First-principles data

## LaSbTe(100) surface [P4/nmm], t_film = 6.5 Å
LDA results
work function: 4.52 eV

## GaIn₂SeTe₂(112̄0) surface [P3m1], t_film = 8.4 Å
revPBE results
work function: 4.14 eV

## PtCoOSe [R3m], (11-20) surface, 4.7 Å film
revPBE results
work function: 4.76 eV

## STi(101̄0) surface [P6₃/mmc], t_film = 11.3 Å
r²SCAN results
work function: 3.97 eV

## BiSbSeTe2, neutral Sb vacancy in a sheet, 20-atom cell
HSE06 results
remark: doubtful: the cell, or its vacuum, may be too small for this result
work function: 5.50 eV

## O₄RuTi(010) surface [Cmmm], t_film = 13.3 Å
PBE results
work function: 5.86 eV

## Nb, slab cut parallel to the (110) plane, ~9 Å thick, outermost Nb replaced by Au
WC results
work function: 4.72 eV

## Al₂H₈Mg, Pb dopant on an Al site in a sheet, substituted fraction x = 1/8
PBE results
remark: doubtful
work function: 4.34 eV

## AsPtSr(112̄0) surface [P6₃/mmc], t_film = 4.2 Å
LDA results
work function: 3.76 eV

## ordered In₀.₅Al₀.₅N(112̄0) surface [R3̄m], t_film = 6.2 Å
LDA results
work function: 4.95 eV

## Li9Al4 [C2/m], (001) surface, 15.5 Å film
PBEsol results
work function: 2.92 eV

## ordered W₀.₅Mo₀.₅(010) surface [Cmmm], t_film = 18.0 Å
PBE results
work function: 4.61 eV

## La₃PTe₂(110) surface [I4/mmm], t_film = 9.5 Å
r²SCAN results
work function: 2.82 eV

## B1 LaSb(001) surface, t_film = 12.9 Å
PBEsol results
work function: 3.87 eV

## Heusler TiFe2Sn [Fm-3m], (110) surface, 8.4 Å film
PBEsol results
work function: 4.41 eV

## AlMg(001) surface [P2/m], t_film = 22.7 Å
PBEsol results
work function: 3.71 eV

## CSi₃(112̄0) surface [R3m], t_film = 6.6 Å
WC results
work function: 4.71 eV

## Al₆NbTi(010) surface [C2/m], t_film = 7.7 Å
r²SCAN results
work function: 4.41 eV

## Ge₄H, nanosheet, F substitution at the outermost H sites
optB88-vdW results
work function: 7.15 eV

## MnBi [P63/mmc], (11-20) surface, 4.1 Å film
LDA results
work function: 4.42 eV

## HfSn3Te2S6, sheet
r²SCAN results
remark: doubtful
work function: 5.47 eV

## AlCu(112̄0) surface [P6̄m2], t_film = 12.4 Å
r²SCAN results
work function: 4.21 eV

## L10 AuAg [P4/mmm], (110) surface, 8.2 Å film
PBE results
work function: 4.61 eV

## IrCoGeSi [P21], (100) surface, 14.1 Å film
PBE results
work function: 4.61 eV

## AlCu₄(0001) surface [R3̄m], t_film = 10.4 Å
revPBE results
work function: 4.18 eV

## Co, slab cut parallel to the (0001) plane, ~14 Å thick, outermost Co replaced by Fe
r²SCAN results
work function: 4.86 eV

## AuCu3-type ScIn3 [Pm-3m], (111) surface, 10.3 Å film
revPBE results
work function: 3.95 eV

## ordered Zr₀.₅Ti₀.₅Si₂(110) surface [F222], t_film = 4.3 Å
PBE results
work function: 3.57 eV

## L21 MnNi₂Sb(110) surface, t_film = 6.3 Å
r²SCAN results
work function: 4.54 eV

## As₂Se₃, neutral Se-on-As antisite (6-fold site) in a sheet, 30-atom simulation cell
LDA results
work function: 4.44 eV

## Cu₂HfSc(110) surface [P4/mmm], t_film = 6.8 Å
PBE results
work function: 3.72 eV

## rock-salt CHf(001) surface, t_film = 6.9 Å
LDA results
work function: 4.21 eV
measured: CHf (Fm-3m): work function = 3.47 eV (298 K)